Computed values

- orthorhombic Ca3Pt4As4 [Pmmm, no. 47]: DFT-r2SCAN K0 99 GPa